oxygen vacancy in amorphous In–Ga–Zn–O (In:Ga:Zn = 5:1:6), model 6 (162 atoms/cell), Fermi level at EC, reservoir ½O₂ | HISS (remark: a learned potential made the glass; not checked against measurements) | combined formation (lowest) and long-range migration energy, E_f + Eb, in the +2 charge state 4.05 eV
interstitial hydrogen in amorphous gallium zinc oxide (Ga:Zn = 2:1), model 5 (168 atoms/cell), Fermi level at EC, reservoir ½H₂ | r2SCAN meta-GGA (remark: a learned potential made the glass; the activation energy is too high, to judge by measurements) | combined formation (lowest) and long-range migration energy, E_f + Eb, in the +1 charge state 0.69 eV
interstitial H in amorphous InGaZnO4, 168-atom sample no. 6, Fermi level at the conduction band minimum, against ½H2 | r2SCAN meta-GGA (remark: a learned potential made the glass; the activation energy is too high, to judge by measurements) | combined formation (lowest) and long-range migration energy, E_f + Eb, in the +1 charge state 0.24 eV
interstitial H in a non-crystalline In-Ga-Zn mixed oxide (In:Ga:Zn = 1:1:2 by moles of metal), model 6 (162 atoms/cell), Fermi level at EC, reservoir ½H₂ | HSE06 hybrid DFT (remark: a learned potential made the glass; the activation energy is too high, to judge by measurements) | combined formation (lowest) and long-range migration energy, E_f + Eb, in the +1 charge state 0.28 eV
an O vacancy in amorphous In-Ga-Zn oxide (In:Ga:Zn = 2:1:1), 171-atom sample no. 6, Fermi level at the conduction band minimum, against ½O2 | HSE06 hybrid DFT (remark: a learned potential made the glass; not checked against measurements) | combined formation (lowest) and long-range migration energy, E_f + Eb, in the +2 charge state 2.93 eV
interstitial H in a non-crystalline In-Ga-Zn mixed oxide (In:Ga:Zn = 1:3:6 by moles of metal), model 3 (154 atoms/cell), Fermi level at EC, reservoir ½H₂ | DD-PBE0 (remark: a learned potential made the glass; the activation energy is too high, to judge by measurements) | combined formation (lowest) and long-range migration energy, E_f + Eb, in the +1 charge state 1.05 eV
interstitial hydrogen in amorphous gallium zinc oxide (Ga:Zn = 5:1), model 8 (174 atoms/cell), Fermi level at EC, reservoir ½H₂ | HSE06 (relaxed in HSE06) (remark: a learned potential made the glass; the activation energy is too high, to judge by measurements) | combined formation (lowest) and long-range migration energy, E_f + Eb, in the +1 charge state 1.25 eV
interstitial H in a non-crystalline In-Ga-Zn mixed oxide (In:Ga:Zn = 2:3:1 by moles of metal), model 4 (174 atoms/cell), Fermi level at EC, reservoir ½H₂ | HISS (remark: a learned potential made the glass; the activation energy is too high, to judge by measurements) | combined formation (lowest) and long-range migration energy, E_f + Eb, in the +1 charge state 0.71 eV
oxygen vacancy in amorphous In–Ga–Zn–O (In:Ga:Zn = 1:1:4), model 6 (156 atoms/cell), Fermi level at EC, reservoir ½O₂ | HSE06 hybrid DFT (remark: a learned potential made the glass; not checked against measurements; corrected for the glass's own relaxation) | combined formation (lowest) and long-range migration energy, E_f + Eb, in the +2 charge state 3.89 eV
interstitial H in a non-crystalline In-Ga-Zn mixed oxide (In:Ga:Zn = 1:2:1 by moles of metal), model 7 (171 atoms/cell), Fermi level at EC, reservoir ½H₂ | HISS (remark: a learned potential made the glass; the activation energy is too high, to judge by measurements) | combined formation (lowest) and long-range migration energy, E_f + Eb, in the +1 charge state 0.98 eV
interstitial hydrogen in amorphous indium gallium oxide (In:Ga = 1:2), model 2 (180 atoms/cell), Fermi level at EC, reservoir ½H₂ | HISS (remark: a learned potential made the glass; the activation energy is too high, to judge by measurements) | combined formation (lowest) and long-range migration energy, E_f + Eb, in the +1 charge state 0.89 eV
interstitial H in a non-crystalline In-Ga-Zn mixed oxide (In:Ga:Zn = 3:2:1 by moles of metal), model 5 (174 atoms/cell), Fermi level at EC, reservoir ½H₂ | DD-PBE0 (remark: a learned potential made the glass; the activation energy is too high, to judge by measurements) | combined formation (lowest) and long-range migration energy, E_f + Eb, in the +1 charge state 0.50 eV
oxygen vacancy in amorphous In–Ga–Zn–O (In:Ga:Zn = 10:1:1), model 4 (177 atoms/cell), Fermi level at EC, reservoir ½O₂ | HISS (remark: a learned potential made the glass; not checked against measurements; a lower path may be missing) | combined formation (lowest) and long-range migration energy, E_f + Eb, in the +2 charge state 3.36 eV
interstitial hydrogen in amorphous indium zinc oxide (In:Zn = 1:3), model 1 (153 atoms/cell), Fermi level at EC, reservoir ½H₂ | HSE06 (relaxed in HSE06) (remark: a learned potential made the glass; the activation energy is too high, to judge by measurements) | combined formation (lowest) and long-range migration energy, E_f + Eb, in the +1 charge state 0.05 eV
oxygen vacancy in amorphous In–Ga–Zn–O (In:Ga:Zn = 4:1:1), model 2 (174 atoms/cell), Fermi level at EC, reservoir ½O₂ | DD-PBE0 (remark: a learned potential made the glass; not checked against measurements; the highest saddle's energy is only estimated; corrected for the glass's own relaxation) | combined formation (lowest) and long-range migration energy, E_f + Eb, in the +2 charge state 3.88 eV
oxygen vacancy in amorphous mixed In–Ga oxide, metal ratio In:Ga = 2:1, model 5 (180 atoms/cell), Fermi level at EC, reservoir ½O₂ | HSE06 hybrid DFT (remark: a learned potential made the glass; not checked against measurements; corrected for the glass's own relaxation) | combined formation (lowest) and long-range migration energy, E_f + Eb, in the +2 charge state 2.14 eV
oxygen vacancy in amorphous mixed In–Zn oxide, metal ratio In:Zn = 5:1, model 7 (174 atoms/cell), Fermi level at EC, reservoir ½O₂ | r2SCAN meta-GGA (remark: a learned potential made the glass; not checked against measurements; the highest saddle's energy is only estimated; corrected for the glass's own relaxation) | combined formation (lowest) and long-range migration energy, E_f + Eb, in the +2 charge state 1.62 eV
oxygen vacancy in amorphous mixed Ga–Zn oxide, metal ratio Ga:Zn = 1:2, model 6 (156 atoms/cell), Fermi level at EC, reservoir ½O₂ | HSE06 (relaxed in HSE06) (remark: a learned potential made the glass; not checked against measurements) | combined formation (lowest) and long-range migration energy, E_f + Eb, in the +2 charge state 4.76 eV
interstitial H in a non-crystalline In-Ga-Zn mixed oxide (In:Ga:Zn = 1:3:2 by moles of metal), model 4 (168 atoms/cell), Fermi level at EC, reservoir ½H₂ | DD-PBE0 (remark: a learned potential made the glass; the activation energy is too high, to judge by measurements) | combined formation (lowest) and long-range migration energy, E_f + Eb, in the +1 charge state 1.05 eV
interstitial H in amorphous In-Ga-Zn oxide (In:Ga:Zn = 2:2:1), 168-atom sample no. 1, Fermi level at the conduction band minimum, against ½H2 | HISS (remark: a learned potential made the glass; the activation energy is too high, to judge by measurements) | combined formation (lowest) and long-range migration energy, E_f + Eb, in the +1 charge state 0.64 eV
interstitial H in amorphous In-Ga oxide (In:Ga = 3:1), 180-atom sample no. 8, Fermi level at the conduction band minimum, against ½H2 | HISS (remark: a learned potential made the glass; the activation energy is too high, to judge by measurements) | combined formation (lowest) and long-range migration energy, E_f + Eb, in the +1 charge state 0.23 eV
oxygen vacancy in amorphous mixed In–Ga oxide, metal ratio In:Ga = 1:5, model 5 (180 atoms/cell), Fermi level at EC, reservoir ½O₂ | HSE06 (relaxed in HSE06) (remark: a learned potential made the glass; not checked against measurements) | combined formation (lowest) and long-range migration energy, E_f + Eb, in the +2 charge state 4.62 eV
oxygen vacancy in amorphous In–Ga–Zn–O (In:Ga:Zn = 5:1:3), sample average, EF set to the CBM, μ = ½E(O₂) | r2SCAN meta-GGA (remark: a learned potential made the glass; not checked against measurements) | combined formation (lowest) and long-range migration energy, E_f + Eb, in the +2 charge state 2.74 eV
interstitial hydrogen in amorphous indium zinc oxide (In:Zn = 1:1), model 7 (162 atoms/cell), Fermi level at EC, reservoir ½H₂ | HISS (remark: a learned potential made the glass; the activation energy is too high, to judge by measurements) | combined formation (lowest) and long-range migration energy, E_f + Eb, in the +1 charge state 0.11 eV
oxygen vacancy in amorphous mixed In–Zn oxide, metal ratio In:Zn = 1:2, model 1 (156 atoms/cell), Fermi level at EC, reservoir ½O₂ | HSE06 (relaxed in HSE06) (remark: a learned potential made the glass; not checked against measurements; the highest saddle's energy is only estimated) | combined formation (lowest) and long-range migration energy, E_f + Eb, in the +2 charge state 3.00 eV
oxygen vacancy in amorphous mixed Ga–Zn oxide, metal ratio Ga:Zn = 1:1, model 5 (162 atoms/cell), Fermi level at EC, reservoir ½O₂ | DD-PBE0 (remark: a learned potential made the glass; not checked against measurements; the highest saddle's energy is only estimated; a lower path may be missing) | combined formation (lowest) and long-range migration energy, E_f + Eb, in the +2 charge state 6.20 eV
an O vacancy in amorphous In-Ga-Zn oxide (In:Ga:Zn = 3:1:2), 168-atom sample no. 3, Fermi level at the conduction band minimum, against ½O2 | r2SCAN meta-GGA (remark: a learned potential made the glass; not checked against measurements; corrected for the glass's own relaxation) | combined formation (lowest) and long-range migration energy, E_f + Eb, in the +2 charge state 3.02 eV
interstitial hydrogen in amorphous indium zinc oxide (In:Zn = 1:5), model 1 (150 atoms/cell), Fermi level at EC, reservoir ½H₂ | HISS (remark: a learned potential made the glass; the activation energy is too high, to judge by measurements) | combined formation (lowest) and long-range migration energy, E_f + Eb, in the +1 charge state 0.52 eV
oxygen vacancy in amorphous mixed In–Zn oxide, metal ratio In:Zn = 2:1, model 2 (168 atoms/cell), Fermi level at EC, reservoir ½O₂ | HISS (remark: a learned potential made the glass; not checked against measurements; the highest saddle's energy is only estimated) | combined formation (lowest) and long-range migration energy, E_f + Eb, in the +2 charge state 3.08 eV